{"formula": "Ag₃Ca₃AsSb₂(101̄0)", "sg": "P6̄2m", "case": "12.7 Å thick layer", "xc": "PBEsol", "specific surface energy [J/m2]": 0.89}
{"formula": "HfZr4Zn", "sg": "P4/mmm", "case": "(110) surface, 4.4 Å film", "xc": "PBEsol", "specific surface energy [J/m2]": 1.59}
{"formula": "MgGa2", "sg": "P63/mmc", "case": "(0001) surface, 10.2 Å film", "xc": "HSE06", "remark": "doubtful: it includes the strain energy of another functional's geometry", "specific surface energy [J/m2]": 1.33}
{"formula": "InMgCa(001)", "sg": "P4/nmm", "case": "16.4 Å thick layer", "xc": "PET-OMAD-S (machine-learned potential)", "specific surface energy [J/m2]": 0.38}